Calculated properties

Q: What does r2SCAN give for alpha-ZnP₂O₆ (C2/c) (temperature: 60)?
A: The LTC in the direction of easiest heat flow at 60 K from the phonon Boltzmann equation at the r2SCAN level is 42.52 W/mK, the directionally averaged lattice thermal conductivity κl at 60 K for a monoisotopic composition (Peierls–Boltzmann equation, r2SCAN) is 29.08 W/mK, the four-phonon contribution to the total scattering rate of heat-carrying phonons at 60 K (BTE, r2SCAN) is 3.8 %, the thermal-conductivity-weighted median phonon mean free path at 60 K from r2SCAN BTE calculations is 347.5 nm, the κL along a at 60 K (BTE, r2SCAN) is 20.75 W/mK and the lattice thermal conductivity along the b axis at 60 K (BTE, r2SCAN) is 20.26 W/mK.